First-principles data

Within r²SCAN+rVV10, the etch step (*Si)2(*SiH)SiI + HI(g) → (*Si)(*SiH)SiI2 + *SiH (HI breaking the Si-Si back bond) on silicon (100) surface in the 2×1 reconstruction with one hydrogen atom at each end of every dimer (computational cell spanning 1.18 nm² in the surface plane) is found to have a ZPE correction to Ea (adsorbed state → TS) of -0.03 eV, a zero-point energy correction to the TS energy with respect to the isolated reactants of -0.02 eV, a ΔE_ZPE of adsorption into the pre-reaction state of 0.02 eV and a ZPE(product) − ZPE(separated reactants) of 0.04 eV. The reaction O-TiBr3* + H2O → O-TiBr2(OH)* + HBr (co-reactant's ligand exchange; following O-H* + TiBr4 → O-TiBr3* + HBr; the grafted Ti is bonded to one O and one OH of the surface) on anatase TiO2(001) ALD starting surface with 4.7 terminal hydroxyls (OH) per nm² (cell cross-section 1.28 nm² parallel to the surface) was studied in r²SCAN+rVV10 (remark: the saddle covers only part of the step; the saddle may be that of another motion), where its zero-point vibrational energy (ZPVE) correction to the barrier height, measured from the adsorbed state equals -0.14 eV and its ZPE correction to the transition state energy, referenced to the separated reactants equals -0.05 eV. The reaction N-H* + N-Zr(C5H5)(NMe2)2* → (N)2Zr(C5H5)(NMe2)* + HNMe2 (later ligand exchange; following N-H* + ZrCp(NMe2)3 → N-Zr(C5H5)(NMe2)2* + HNMe2; the grafted Zr is bonded to one NH of the surface) on β-Si3N4(0001) with 6.0 NH2 and 6.0 NH per nm² (1.50 nm² cell) was studied in r²SCAN+rVV10, where its zero-point-energy contribution to the activation barrier equals -0.11 eV. The reaction O-H* + (O)2Al(OiPr)* → (O)3Al* + iPrOH (later ligand exchange; following O-H* + AlMe2(OiPr) → O-AlMe(OiPr)* + CH4 and then O-H* + O-AlMe(OiPr)* → (O)2Al(OiPr)* + CH4; the grafted Al is bonded to two O and one OH of the surface) on OH-terminated α-Al2O3(0001) with a bridging-OH coverage of 15.3 per nm² (cell cross-section 1.37 nm² parallel to the surface) was studied in r²SCAN+rVV10, where its zero-point vibrational energy correction to the barrier height equals -0.10 eV and its ΔE_ZPE of the reaction, with the products at infinite separation equals -0.05 eV.